## RuFeIr4 (Pmmm), (110) surface, 6.5 Å film
PBEsol results
near-Fermi-level density of states (DOS, window half-width ≈ 0.2 eV): 1.183 states/eV per atom
spin polarization near EF: 2.54 %
largest local magnetic moment (spin contribution): 2.582 μ_B

## InGeTe₃ (P3̄1m)
r²SCAN+D3(BJ) results
remark: doubtful
CBM effective mass: 0.39 m_0

## rock-salt InP (Fm-3m), Zr substituting for In, 1 in 16
r²SCAN results
substitutional energy: -2.4 eV

## (100)-oriented AgZn₂GaS₄ surface (I4̄2m), 5.5 Å thick
HISS results
calculated Eg (direct): 3.131 eV

## V₂WMoS₈ (P6̄m2), neutral Mo on the vanadium site, relative to the pure elements, supercell of 36 atoms
r²SCAN+D3(BJ) results
defect formation energy: 0.5 eV

## CaLa₂Cu₃ (P4/mmm)
TM results
near-Fermi-level density of states (DOS, window half-width ≈ 0.2 eV): 0.895 states/eV per atom

## KNa₂P (Pmmn), neutral F at an interstitial site, 32-atom simulation cell
r²SCAN results
largest local magnetic moment (spin contribution): 0.136 μ_B

## (110)-oriented TiNbWAl surface (P4mm), 4.6 Å thick
HSE06 results
calculated energy band gap: 0.0 eV

## Hf2ZrSe4Te2 (Cm), sheet, 1 layer
HSE06+D3 results
calculated Eg (direct): 0.789 eV

## VWAl (P3m1)
MACE-MPA-0 (machine-learned potential) results
volume per atom: 15 Å^3/atom

## (110)-oriented Pt₅Al surface (P4/mmm), 9.8 Å thick
rev-vdW-DF2 results
near-Fermi-level density of states (DOS, window half-width ≈ 0.2 eV): 1.066 states/eV per atom

## IrAsTe (P21/c), (001) surface, 9.3 Å film
r²SCAN results
ionization potential: 4.8 eV

## Zr₂PdGe₂ (C2/m), neutral Zr vacancy defect (15-fold site), 30-atom simulation cell
r²SCAN results
mean outward displacement of first-shell atoms from the defect site: -0.019 Å
maximum atomic displacement in the host lattice: 0.127 Å

## YRhAu2 (P4/mmm), Sr substituting for Y, 1 in 8
r²SCAN results
remark: doubtful
near-Fermi-level density of states (DOS, window half-width ≈ 0.4 eV): 0.153 states/eV per atom

## (110)-oriented BaSrZnP₂ surface (Cmc2₁), 8.2 Å thick
HSE06 results
calculated energy band gap: 1.7 eV

## CsKAgSb (Ama2), (110) surface, 5.1 Å film
HSE06 results
electron affinity (EA): 1.8 eV